monoclinic ZrO2 [P21/c], Mo on Zr's site, charge 0, spin 1, about C1 symmetry, nucleus: O with 3 Zr at 2.17 to 2.27 Å, 1 Mo at 2.20 Å and 1 O at 2.50 Å, 2.2 Å from the atom with the most spin; PBEsol on HSE06 geometries; isotropic part of the ¹⁷O hyperfine tensor 1.12 MHz; ¹⁷O anisotropic HFCC A_aniso (A∥ = A_iso + 2A_aniso) 1.84 MHz; ¹⁷O quadrupole coupling constant -1.86 MHz; atomic spin population (Voronoi partitioning) 0.027 electrons
monoclinic gallium sesquioxide, C substituting for O paired with Ti substituting for Ga, charge 0, spin 1/2, on the Ga site with 6 O at a mean 2.00 Å and the O site with 3 Ga at a mean 1.87 Å, about Cs symmetry, nucleus: O with 3 Ga at 1.84 to 1.95 Å, 2.68 Å from the atom with the most spin; DD-PBE0 on HSE06 geometries (remark: this charge is never the stable one); isotropic part of the ¹⁷O hyperfine tensor -27.0 MHz; ¹⁷O anisotropic HFCC A_aniso (A∥ = A_iso + 2A_aniso) -7.43 MHz; ¹⁷O quadrupole coupling constant 6.08 MHz; atomic spin population (Voronoi partitioning) 0.048 electrons
θ-Al2O3 [C2/m], Hf on Al's site next to interstitial H, charge -1, spin 1/2, on the Al site with 6 O at a mean 1.93 Å, about Cs symmetry, nucleus: O with 3 Al at 1.86 to 1.94 Å and 1 Hf at 2.10 Å, 2.1 Å from the atom with the most spin; PBEsol on HSE06 geometries; isotropic part of the ¹⁷O hyperfine tensor -59.1 MHz; ¹⁷O anisotropic HFCC A_aniso (A∥ = A_iso + 2A_aniso) -10.6 MHz; ¹⁷O quadrupole coupling constant 1.64 MHz; atomic spin population (Voronoi partitioning) 0.090 electrons
o-hafnium(IV) oxide [No. 29], Al substituting for Hf paired with N substituting for O, charge +1, spin 1/2, on the O site with 3 Hf at a mean 2.10 Å, about C1 symmetry, nucleus: O with 1 Al at 1.93 Å and 2 Hf at 2.05 to 2.12 Å, 2.67 Å from the atom with the most spin; DD-PBE0 on HSE06 geometries (remark: the electron may be partly the host's own); isotropic part of the ¹⁷O hyperfine tensor -5.18 MHz; ¹⁷O anisotropic HFCC A_aniso (A∥ = A_iso + 2A_aniso) -3.19 MHz; ¹⁷O quadrupole coupling constant 1.86 MHz; atomic spin population (Voronoi partitioning) 0.018 electrons
HfZrO4 [Pc], F on O's site next to Ti on Hf's site, polar orthorhombic phase, Hf and Zr in alternate (001) planes, charge +2, spin 1/2, on the O site with 1 Hf and 2 Zr at a mean 2.11 Å, about C1 symmetry, nucleus: O with 2 Hf at 2.06 to 2.11 Å and 1 Zr at 2.19 Å, 2.78 Å from the atom with the most spin; PBEsol on HSE06 geometries; isotropic part of the ¹⁷O hyperfine tensor -3.46 MHz; ¹⁷O anisotropic HFCC A_aniso (A∥ = A_iso + 2A_aniso) -7.15 MHz; ¹⁷O quadrupole coupling constant 0.76 MHz; atomic spin population (Voronoi partitioning) 0.045 electrons
alpha-quartz silicon(IV) oxide, Mg substituting for Si paired with a K interstitial, charge 0, spin 1/2, about C1 symmetry, nucleus: O with 2 Si at 1.62 Å, 2.54 Å from the atom with the most spin; HSE06 (remark: HSE06, which gave the structure, may spread the hole too far); isotropic part of the ¹⁷O hyperfine tensor -7.27 MHz; ¹⁷O anisotropic HFCC A_aniso (A∥ = A_iso + 2A_aniso) -7.50 MHz; ¹⁷O quadrupole coupling constant -5.07 MHz; nuclear quadrupole coupling asymmetry η 0.13; atomic spin population (Voronoi partitioning) 0.039 electrons; integrated s spin density inside the atomic PAW sphere 0.001 electrons
cubic yttrium sesquioxide [No. 206], F substituting for O paired with F substituting for O, charge -1, spin 1/2, about C1 symmetry, nucleus: O with 4 Y at 2.22 to 2.29 Å, 4.06 Å from the atom with the most spin; HSE06; isotropic part of the ¹⁷O hyperfine tensor -12.8 MHz; ¹⁷O anisotropic HFCC A_aniso (A∥ = A_iso + 2A_aniso) -3.17 MHz; ¹⁷O quadrupole coupling constant -0.84 MHz; nuclear quadrupole coupling asymmetry η 0.77; atomic spin population (Voronoi partitioning) 0.060 electrons; integrated s spin density inside the atomic PAW sphere 0.001 electrons